DFT results

DFT (LDA) predicts that Li3N (P6/mmm) (uniaxial strain ∥ [0001]: -0.5%) has a computed bandgap energy of 1.13 eV. In the lab, unstrained Li3N (P6/mmm) shows a band gap of 2.2 eV (300 K). WC predicts that GaAl3N4 (P3m1) (uniaxial strain ∥ [0001]: -1.6%) has a total energy per atom referenced to zero strain of 2.781 meV atom⁻¹ and a uniaxial normal stress (compression negative) of -5.107 GPa. DFT-PBEsol gives a free-standing 2D crystal of W2MoTe6 a direction-averaged hole mass mh (harmonic mean) of 0.498 m₀. MACE-MPA-0 (machine-learned potential) gives Ti3WSi4 (Pmmm) a volume of 14.6 Å³/atom. DFT-PBEsol predicts that a free-standing 2D crystal of NiO has a work function Φ of 4.97 eV. PET-OMAD-S (machine-learned potential) predicts that Pt6GeSi2 (P-6) has a C44 of 75.53 GPa, a polycrystalline Poisson's ratio ν (Hill average) of 0.402, a vL (polycrystal) of 4.116 km s⁻¹, a speed of sound (shear waves, polycrystal) of 1.667 km s⁻¹ and an elastic Debye temperature θD of 230.0 K. DFT-HSE06 gives BiSbTe3 (R3m) (-1.5% equibiaxial strain in (0001)) a computed bandgap energy of 0.40 eV. vdW-DF-C09 gives Ta2NbV3N6 (P-6) (+1% equibiaxial strain in (0001)) (remark: doubtful: the average over energy may be far from the value at the Fermi level itself, and can even change the other way) a density of electronic states g(E) within roughly 0.4 eV on either side of the Fermi level of 0.239 states/eV per atom. DFT (LDA) gives zinc-blende AlP (remark: without LO-TO splitting) a maximum zone-center phonon frequency (no LO-TO splitting) of 439 cm-1. In experiments on it, the zone-centre TO phonon is 54.6 meV, or 440 cm⁻¹ (300 K). WC gives epsilon-TiH2 (I4/mmm) (-0.5% equibiaxial strain in (110)) a density of electronic states g(E) within roughly 0.2 eV on either side of the Fermi level of 0.358 states/eV per atom and an average band velocity magnitude at EF of 2.512 10⁵ m/s. revPBE gives Ta2CrV2N5 (P3m1) a density of electronic states g(E) within roughly 0.2 eV on either side of the Fermi level of 0.242 states/eV per atom. r2SCAN+D3(BJ) gives SbGaPAs (R3m) a density of electronic states g(E) within roughly 0.2 eV on either side of the Fermi level of 0.176 states/eV per atom and an average band velocity magnitude at EF of 4.178 10⁵ m/s.